Calculated properties

Task: estimate the r2SCAN+D3(BJ) result for Sc4Bi4Se8TeS3 (Pm, No. 6).
Answer: direction-averaged hole mass mh (harmonic mean) 0.530 m₀